DFT results

Formula & Space group & System & Functional & Result & experiment \\
\hline
rock-salt GeSe & - & - & DFT (PBEsol) & calculated band gap E_g 0.0 eV & GeSe (orthorhombic): band gap = 1.2 eV (approximate value) \\
Zr2S2SeTe & P3m1 & biaxial ε_∥ = +1.5%, (0001) plane & r2SCAN+D3(BJ) & unit-cell parameter a 3.821 Å; lattice parameter c 12.29 Å; density 4.840 g/cm^3; average nearest-neighbor distance 2.671 Å; shortest Zr–X distance (X in the first shell) 2.597 Å; maximum first-shell Zr–neighbour separation r_max 2.902 Å & - \\